Simulation summary

Mg2MnSe3 (Imm2) (spins parallel) was studied in DFT-HSE06, where its largest atomic spin magnetic moment equals 4.475 Bohr magnetons.
Within DFT (LDA), WFe2Ni (P4/mmm) (remark: doubtful; without LO-TO splitting) is found to have a highest-frequency Γ mode without LO–TO splitting of 291 1/cm.